Simulation summary

According to DFT-r2SCAN, Ti3W2Zn (110) (space group P4/mmm, tetragonal) (6.7 Å slab) has a γ_surf of 2.4 J m⁻².
At the r2SCAN+rVV10 level, the (100) surface of Ti4Fe (space group I4/m) (10.6 Å film) shows a γ_surf of 2.7 J m⁻².
According to DFT-HSE06, the (100) surface of Ir2Zn2B (space group P4/mbm) (11.3 Å film) (remark: doubtful: it includes the strain energy of another functional's geometry) has a γ_surf of 2.4 J m⁻².
At the PET-OMAD-S (machine-learned potential) level, La6Al7 (10-11) (space group R-3m, rhombohedral) (9.9 Å slab) shows a γ_surf of 0.9 J m⁻².
According to HISS, RbSbF3Br (010) (space group P-1, triclinic) (6.8 Å slab) (remark: doubtful: it includes the strain energy of another functional's geometry) has a γ_surf of 0.1 J m⁻².
At the DFT-HSE06 level, HfTi3Pd2 (110) (space group P4mm, tetragonal) (8.8 Å slab) (remark: doubtful: it includes the strain energy of another functional's geometry) shows a γ_surf of 2.0 J m⁻².
According to WC, the (101) surface of FeCu2Al4 (space group I4/mmm) (7.6 Å film) (remark: doubtful: it includes the strain energy of another functional's geometry) has a γ_surf of 1.8 J m⁻².
At the rMS-RPBEl level, the (101) surface of Sr4Mg5La (space group P4/mmm) (12.0 Å film) (remark: doubtful: it includes the strain energy of another functional's geometry) shows a γ_surf of 0.6 J m⁻².
According to DFT-r2SCAN, Hf5Mn4Ru (110) (space group P4/mmm, tetragonal) (4.4 Å slab) has a γ_surf of 1.7 J m⁻².
At the DFT-PBEsol level, MgScAu2 (110) (space group Fm-3m, cubic) (11.7 Å slab) shows a γ_surf of 1.2 J m⁻².
According to DFT (LDA), Ca2AgIn (110) (space group Fm-3m, cubic) (10.5 Å slab) (remark: doubtful: it includes the strain energy of another functional's geometry) has a γ_surf of 0.7 J m⁻².
At the EAM (force field) level, the (010) surface of TaAu5 (space group Amm2) (4.2 Å film) shows a γ_surf of 1.2 J m⁻².